DFT results

Crystal  System  Theory  Remark  Minimum segregation energy over all sites, relative to a substitutional site in bulk NiSi (negative if bound) [eV]
P-on-Si substitution at the coincidence heterointerface of Pnma NiSi(010) and WC-prototype TaN(0001) with Ta termination  interfacial solute density of one atom per 1.42 nm², 5:19 surface cells in coincidence at 7.4°, TaN side strained by 3.5% and -3%  DFT (r2SCAN)  not checked against measurements; an idealized interface, with no sites tried inside the TaN  -0.41